With r2SCAN+rVV10, we obtain for Bi1 Sc1 Se3 (Pnma) a total magnetic moment per atom of 0.00 μB per atom.
With r2SCAN+rVV10, we obtain for CsMnO2 (Cmcm) a total magnetic moment per atom of 0.00 μB per atom.
With r2SCAN+D4, we obtain for Ga2SeS (R3m) a total magnetic moment per atom of 0.00 μB per atom.
With HSE06, we obtain for Li3 S4 Sb1 (I-42m) a total magnetic moment per atom of 0.00 μB per atom.
Calculations on BaCo2O4 (I-4) with r2SCAN+U yield a total magnetic moment per atom of 0.00 μB per atom.
With HSE06, we obtain for Lu2 Na1 Nb1 O6 (P2_1) a total magnetic moment per atom of 0.00 μB per atom.
With r2SCAN, we obtain for Al2 Li1 Ti1 (P4/mmm) a total magnetic moment per atom of 0.00 μB per atom.
Calculations on Li1 N1 Ni1 (P-6m2) with PBEsol yield a total magnetic moment per atom of 0.00 μB per atom.
With r2SCAN, we obtain for Au1 Rb1 S1 (Pmma) a total magnetic moment per atom of 0.00 μB per atom.
Calculations on C2 Mg1 Re1 (P6_3/mmc) with r2SCAN yield a total magnetic moment per atom of 0.00 μB per atom.
With HSEsol, we obtain for Au1 Mg1 Rb1 S2 (Cmme) a total magnetic moment per atom of 0.00 μB per atom.
Calculations on I3 Mg1 Na1 (C2/m) with r2SCAN yield a total magnetic moment per atom of 0.00 μB per atom.